DFT results

| formula | symmetry | system | functional | remark | result |
|---|---|---|---|---|---|
| the reaction AlH2(CH3)* → AlH(CH3)* + H* on Al/Ru-terminated RuAl(110) | - | - | rev-vdW-DF2 | this method missed its lab check; a bond is so stretched that an adsorbate may be little more than its pieces | activation barrier from the adsorbed reactant 0.03 eV |
| amorphous In-Ga-Zn oxide (In:Ga:Zn = 1:3:2) | - | O atom (bonded to 1 In, 1 Ga and 1 Zn; 2.84 Å from the defect) at an O vacancy holding one H (charge -1; as H on metal; the missing O was bonded to 2 In, 1 Ga and 1 Zn; nearest metals Ga at 2.1 Å, In at 2.2 Å, Zn at 2.2 Å, In at 2.4 Å and Zn at 3.2 Å) | HSE06 on r2SCAN geometries | such values missed their lab check; a learned potential made the glass; it may ionize in a larger cell; metals trap two of the electrons, and in HSE06 such forms are almost never as stable as charge +1 | quadrupole coupling C_Q of ¹⁷O 3.49 MHz |
| GeS2 in the amorphous state | - | one HCl molecule, at one cell's bottleneck, in a ring of 12 Ge and 12 S atoms, centred 2.68 Å from the nearest atom of the undisturbed glass, closest contact H to S 2.26 Å | transition-state theory on r2SCAN+rVV10 | not checked against measurements; a learned potential made the glass; may hold only below about 10^4 Pa; for the intact gas, which may also react with the glass; the top is approximate, as no saddle converged; uncertain by an order of magnitude or more; a real film may be far more permeable | log10 of the permeability in mol/(m s Pa) (that cell's, dilute gas, 25 °C) -16.6 |
| amorphous indium gallium zinc oxide with an atomic ratio of In:Ga:Zn = 1:4:1 | - | O atom (bonded to 1 In and 2 Ga; 2.74 Å from the defect) at an O vacancy (charge 0; the missing O was bonded to 3 Ga and 1 Zn; nearest metals Ga at 1.4 Å, Ga at 1.8 Å, Ga at 2.4 Å, Zn at 2.5 Å and Ga at 3.7 Å) | r2SCAN | not checked against measurements; a learned potential made the glass; with the core hole its sign may differ | initial-state O 1s binding-energy shift (relative to its element's mean in the defect-free film) -0.19 eV; initial-state O 1s binding-energy shift (relative to the same atom without the defect) -0.03 eV |
| bixbyite indium oxide | - | defect pair of a Mg dopant on an In site and a N dopant on an O site, charge +2, C1 symmetry, local vibrational mode: the highest of 2, mainly a stretch of O-N | r2SCAN | its lab check passed, but had no case like this | isotope shift of the harmonic wavenumber (¹⁵N in place of ¹⁴N at the defect's N) -25.4 cm-1; isotope shift of the harmonic wavenumber (¹⁸O in place of ¹⁶O at an O 1.26 Å from the defect's N) -36.1 cm-1 |
| (111)-oriented silicon with hydrogen surface termination outside the reaction site | - | band of the antisymmetric Si-H stretch of SiH2 bonded to Cl and Si (one mode per cell) at the reacting site after the step SiH2Cl2(g) → SiH2Cl* + Cl* (at two neighbouring top atoms (bare Si and bare Si)), 1.2 nm² cell | PBEsol | the product may have lower forms | harmonic wavenumber 2152 cm-1 |
| alpha-quartz silica | - | defect pair of a C dopant on a Si site and a Mg dopant on a Si site, in its lowest form at each charge | HSE06 | not checked against measurements | relaxation volume (charge -1, Fermi level at the valence band top) 15.5 Å³; relaxation volume (charge -1, Fermi level at the conduction band bottom) -1.4 Å³ |
| HfSSe(S-Hf-Se)/HfSe2 in AbC AbC stacking, HfSSe on top and its atoms listed from the bottom | - | sites lettered from the bottom, anions in capitals, strained to a common lattice | LDA | not checked against measurements; rough, as the gap is nearly or fully closed | interlayer spacing between the facing atomic planes 2.840 Å; electrostatic potential step (vacuum above minus below) -25.0 mV; interlayer shear mode of rigid layers 16.4 cm-1; interlayer breathing mode of rigid layers 32.1 cm-1 |
| the reaction HCOOH* → COOH* + H* on Ru(0001) precovered with 1.3 dmbd per nm² | - | 1.59 nm² cell, dmbd: 2,3-dimethylbutadiene | RPBE//rev-vdW-DF2 | any barrier to entering the layer is left out | energy of the transition state relative to the gas-phase reactant 0.49 eV |
| aluminum nitride (AlN) | No. 186 | Ti_Al at the perfect basal screw dislocation, Burgers vector 1/3⟨11-20⟩, line along ⟨11-20⟩, core structure: shuffle set, in the middle of a six-membered ring, one defect per 12.4 Å of line | r2SCAN | this method missed its lab check in Si | binding energy to the dislocation (positive if they attract, Fermi level 0.28 eV above the valence band) 0.70 eV; binding energy to the dislocation (positive if they attract, Fermi level 4.6 eV above the valence band) 1.97 eV |
| argutite (germanium dioxide) | - | Ba dopant on a Ge site | HSE06 | - | highest stable charge 1 e; lowest stable charge -2 e |
| ordered Ga0.875Al0.125As | No. 216 | interstitial Fe atom, an ordered alloy | DD-RSH-CAM | a lower state may be missing; spin-orbit coupling matters here, and is left out; less sure for a partly filled d or f shell; this method missed its lab check | transition level above valence band (+2/+1) 0.75 eV; transition level below conduction band (+2/+1) 0.96 eV |
| Si28B6P4O75 glass (a borophosphosilicate with Si, B and P in the atomic proportions 14:3:2) | - | reaction Si-O + HBr → Si-Br + H-O of one molecule with one Si-O bond, at one 1.63 Å bond picked as typical, with the attacked Si bonded to 4 O, and the leaving O to 2 Si at an angle of 141° to the bond | PBE0-D3(BJ) on r2SCAN+rVV10 geometries | the glass is a bond-switching model | computed gap of the cell at Γ (before the molecule comes) 7.81 eV; computed gap of the cell at Γ (with the molecule beside it, before it reacts) 7.21 eV; computed gap of the cell at Γ (at the transition state) 6.72 eV; computed gap of the cell at Γ (in the product) 7.62 eV |
| SiH3N(CH3)2(ads) → SiH2N(CH3)2(ads) + H(ads) on NbSi2(10-12) (Si termination, Si precoverage 13.7 nm⁻²) | - | 1.53 nm² cell | optB88-vdW//rev-vdW-DF2 | the same calculation in rev-vdW-DF2 missed its lab check on clean surfaces' barriers; the surface itself rearranges; the layer has a lower arrangement that the search missed; the barrier may be too high, as the path starts above the reactants' lowest state | activation barrier from the adsorbed reactant 1.01 eV |
| amorphous indium gallium zinc oxide with an atomic ratio of In:Ga:Zn = 2:3:1 | - | In atom (bonded to 5 O; to 4 O without the defect; 2.80 Å from the defect) at interstitial H (charge -1; as a hydroxyl; nearest metals Ga at 2.3 Å, In at 2.8 Å, In at 2.8 Å, In at 2.9 Å and Ga at 2.9 Å) | r2SCAN | not checked against measurements; a learned potential made the glass; metals trap two of the electrons, and in HSE06 such forms are almost never as stable as charge +1; includes a lasting rearrangement of the glass; without the cell's charged background, about 0.2 eV higher per unit of positive charge; with the core hole its sign may differ | initial-state In 1s binding-energy shift (relative to its element's mean in the defect-free film) -0.03 eV; initial-state In 1s binding-energy shift (relative to the same atom without the defect) 0.00 eV |
| a Si vacancy with N in place of C beside it near the interface of nitrided SiO2 on the polar faces of 4H-SiC | - | 3.2 Å into the 4H-SiC from interface 1, the Si face, (0001), of 4H-SiC against nitrided SiO2 | r2SCAN | one site in one model; shallow levels aren't counted; the defect moves or rebonds away from this site; includes a wider rearrangement of the stack; its rebonding leaves an atom further out short of a bond; a broken-symmetry spin state | stable charge with the Fermi level at the VBM of 4H-SiC 3 e; stable charge with the Fermi level at the CBM of 4H-SiC -3 e |